{"compound": "Cs2SrSn2Se4", "space_group": "C2/m", "system": "neutral Se vacancy (3-fold site), 27-atom cell, from the pure elements", "method": "MS0", "remark": "doubtful: it includes the strain energy of another functional's geometry", "formation enthalpy [eV]": 2.55}